First-principles data

DyTaO4 in P2/c
functional: r2SCAN
energy of formation: -3.59 eV per atom

CuSe (cupric selenide) in Pa-3
functional: r²SCAN+rVV10
energy of formation: -0.10 eV per atom
lab value: CuSe (α, P63/mmc): formation enthalpy -39.5 kJ/mol (298.15 K, direct synthesis calorimetry)

SnCSb in P-3m1
functional: r²SCAN+rVV10
energy of formation: 0.06 eV per atom

LaCdIn in P-62m
functional: r2SCAN
energy of formation: -0.57 eV per atom

Na2Ca(CO3)2 in R-3
functional: r2SCAN
energy of formation: -2.13 eV per atom

Lu2RhSn6 in Cmmm
functional: r2SCAN
energy of formation: -0.47 eV per atom

Zr3NbCuAl in C2
functional: PBE
energy of formation: -0.17 eV per atom

YTiGe in P4/nmm
functional: PBEsol
energy of formation: -0.76 eV per atom

Hg2MoTe2O8 in C2/c
functional: HSE06
energy of formation: -1.10 eV per atom

Cs2TeSe2S2 in C2/m
functional: r²SCAN+rVV10
energy of formation: -0.78 eV per atom

Cu2CdGeO4 in C222
functional: HSE06
energy of formation: -1.08 eV per atom

CdNiF6 in P312
functional: r²SCAN+U
energy of formation: -1.93 eV per atom

KFeF3 in Cmmm
functional: r²SCAN+U
energy of formation: -2.79 eV per atom

Fe4AlB4 in Immm
functional: r2SCAN
energy of formation: -0.29 eV per atom

KNaPO3F in P2_1/m
functional: r2SCAN
energy of formation: -2.55 eV per atom

Hg2(CN)Cl in P4/nmm
functional: r²SCAN+rVV10
energy of formation: 0.14 eV per atom

LaTh2 in Immm
functional: r2SCAN
energy of formation: 0.04 eV per atom

Mn2O3 (manganic oxide) in C2/c
functional: r²SCAN+U
energy of formation: -1.98 eV per atom
lab value: Mn2O3 (phase not stated): formation enthalpy -971 kJ/mol (298 K)

ordered In0.5Al0.5BO3 in R-3
functional: HSE06
energy of formation: -2.49 eV per atom

LuAuO2 in R-3m
functional: r²SCAN+rVV10
energy of formation: -2.44 eV per atom

ordered Na0.5Li1.5S in Pmn2_1
functional: r²SCAN+rVV10
energy of formation: -1.42 eV per atom

CaSnTe2 in Pm
functional: r²SCAN+rVV10
energy of formation: -1.09 eV per atom

Rb3Cu3As2 in R-3m
functional: r²SCAN+rVV10
energy of formation: -0.35 eV per atom

HfTi2InB2 in R3m
functional: PBE
energy of formation: -0.56 eV per atom

LuMg4O4N in I4/mmm
functional: HSE06
energy of formation: -2.51 eV per atom

AgBiHgI6 in P312
functional: r²SCAN+rVV10
energy of formation: -0.34 eV per atom

Chevrel-phase AgMo6Se8
functional: r2SCAN
energy of formation: -0.56 eV per atom

YSb (yttrium monoantimonide) in P6_3/mmc
functional: r2SCAN
energy of formation: -1.36 eV per atom
lab value: YSb (NaCl type, Fm-3m): formation enthalpy -50 kcal/mol

BaPt3Be2 in P6/mmm
functional: r2SCAN
energy of formation: -0.81 eV per atom

Na2LuInO4 in R-3m
functional: r²SCAN+rVV10
energy of formation: -2.52 eV per atom

In5Sb in Cmmm
functional: r²SCAN+rVV10
energy of formation: 0.03 eV per atom

Li3SrGeN2 in P21/m
functional: PBEsol
energy of formation: -0.55 eV per atom